First-principles data

Crystal & Symmetry & System & Method & Remark & Result \\
\hline
monoclinic hafnium oxide & No. 14 & v_O-W_Hf complex, charge +2, spin 1, on the O site with 3 Hf at a mean 2.08 Å, about C1 symmetry, nucleus: O with 1 W at 2.00 Å and 2 Hf at 2.12 to 2.14 Å, 2.0 Å from the atom with the most spin & r2SCAN on HSE06 geometries & in a test radical the isotropic part was over 25% off the all-electron value & ¹⁷O Fermi contact term -4.62 MHz; uniaxial hyperfine constant b of the oxygen-17 nucleus (A∥ = a + 2b) -3.53 MHz \\
alpha-Al2O3 & R-3c & C on Al's site next to Ca on Al's site, charge -1, spin 1/2, about C1 symmetry, nucleus: O with 1 C at 1.43 Å and 3 Al at 1.91 to 2.11 Å, 1.43 Å from the atom with the most spin & HSE06 hybrid DFT & - & ¹⁷O Fermi contact term -36.7 MHz; uniaxial hyperfine constant b of the oxygen-17 nucleus (A∥ = a + 2b) -10.3 MHz; nuclear quadrupole coupling constant of ¹⁷O -7.53 MHz; asymmetry of the EFG tensor 0.27; net spin within the atom's Voronoi cell 0.052 electrons; s-projected spin magnetization within the atom's PAW sphere 0.004 electrons \\